Li2EuGeO2S2 (C2, monoclinic)
functional: r2SCAN
effective mass of electrons: 0.78 mₑ